r²SCAN gives RuRh$_8$(411) [#139] a surface energy of 2.58 J/m².

r²SCAN predicts that Ba$_2$La$_2$MgTi$_3$O$_{12}$(11$\bar{2}$) [#1] has a surface energy of 1.25 J/m².

r²SCAN predicts that Zn$_2$GeSiN$_4$(101) [#4] (remark: may be polar) has a surface energy of 2.07 J/m².

r2SCAN+rVV10 gives the (20-1) surface of AgCuZrTe3 [C2/m] a surface energy of 0.28 J/m².

r²SCAN gives the (123) surface of Ca3Ag6In5 [Immm] a surface energy of 0.80 J/m².

r²SCAN gives Cs$_3$IO$_5$(201) [#129] (remark: perhaps lowered by a distortion) a surface energy of 0.32 J/m².

r²SCAN gives the (30-31) surface of YGa3 [P63/mmc] a surface energy of 1.07 J/m².

r²SCAN predicts that Cu$_3$RuO$_6$(21$\bar{3}$1) [#148] has a surface energy of 0.87 J/m².